formula; symmetry; case; theory; remark; result
amorphous Ga-Zn oxide (Ga:Zn = 1:1); -; Ga atom (bonded to 4 O at 1.81 to 1.87 Å) (the highest in coupling of 3 such), defect-free, quenched sample 8; r2SCAN with semicore states; "such values missed their lab check; a learned potential made the glass"; nuclear quadrupole coupling constant C_Q of ⁷¹Ga 15.7 MHz
RhAl; Pm-3m; Ga migration by the vacancy mechanism, on Al's site, paired with a vacancy of Al; RPBE on r2SCAN geometries; "not checked against measurements; activation energies built on it missed their lab check"; "migration barrier in all three dimensions 1.95 eV; highest saddle-point energy for solute jumps, relative to the most stable solute–vacancy pair 1.57 eV"
amorphous In-Ga-O with In:Ga = 2:1; -; "O atom (neighbours In at 2.04 Å (which has 5 O), In at 2.09 Å (6 O), In at 2.13 Å (5 O); 2.42 Å from the defect) at interstitial H (charge -1; as H on metal; nearest metals In at 1.8 Å, In at 2.0 Å, In at 3.0 Å, In at 3.4 Å and Ga at 3.5 Å)"; LAK ΔSCF on r2SCAN geometries; "not checked against measurements; a learned potential made the glass; usually not the lowest form at this charge; includes a lasting rearrangement of the glass; without the cell's charged background, about 0.2 eV higher per unit of positive charge"; XPS chemical shift ΔE_b of the O 1s level relative to its mean in the defect-free film -0.50 eV
hexagonal gallium nitride; -; Si–Al complex (Si_Ga–Al_Ga), charge state +1; DFT-r2SCAN; -; "net Bader charge of one nitrogen atom located 1.0 Å from the centre of the defect -2.03 e; net Bader charge of one nitrogen atom located 2.0 Å from the centre of the defect -1.86 e; avg. Bader charge (2 N sites, 2.5 Å from defect center) -1.81 e; avg. Bader charge (2 Ga sites, 2.7 Å from defect center) 1.61 e; avg. Bader charge (2 Ga sites, 2.8 Å from defect center) 1.61 e; avg. Bader charge (2 N sites, 2.9 Å from defect center) -1.86 e"
Ag atom inserted into amorphous Ta39Al14N47; -; starting positions at the largest voids, after relaxation, mean over sites; PBEsol on r2SCAN geometries; "the same calculation in r2SCAN missed its lab check; a learned potential made the glass; other atoms move most in some hops; single hops understate the barrier to diffusion"; "E_m of the easiest single hop 1.28 eV; saddle-point solution energy of the lowest-barrier hop vs. bulk Ag 3.42 eV"
NH3 on F/Ir(211) at an F precoverage of 14.6 atoms/nm²; -; slab area 1.09 × 10⁻¹⁴ cm² per cell; optB88-vdW//rev-vdW-DF2; "the same calculation in rev-vdW-DF2 missed its lab check on clean surfaces; the layer has a lower arrangement that the search missed"; ΔE_ads (negative for stable adsorption) -2.77 eV
initially clean Al(110) with 8.9 F atoms added per nm²; -; recoil ejection of AlF from the surface, kick along the outward normal to the group AlF as a whole, which has 4 Al-F and 1 Al-Al bonds to the surface and whose Al lies 1.43 Å below the highest atom, 0.90 nm² cell at 0 K; DFT-r2SCAN; -; "mean Al–F anchoring bond length, pre-kick 1.81 Å; length of its Al-Al bond to the surface (before the kick) 2.87 Å; Al-F bond distance internal to the group, pre-kick 1.63 Å; Q_Bader(group) before recoil 1.70 e; q_Bader of the kicked Al (before the kick) 2.53 e; average QTAIM charge of the Al atoms directly bonded to it before the impulse 2.53 e"
second transition state in the aqueous cleavage of the Si-O bond of SiF-O at a corner of the prism Si6O9, on the edge between its two triangles, whose other corners bear H (a cluster model of SiO2) by H3PO4; -; "3 further explicit waters, etchant at 1 mol/L, associative path; at this point: Si-O forms and H transfer"; ωB97M-V/SMD//B3LYP-D4; -; "Si-O Wiberg bond order (bond to the leaving group) 0.64; net atomic charge of the silicon centre from intrinsic atomic orbitals 1.91 e; leaving O atom charge (IAO) -1.00 e"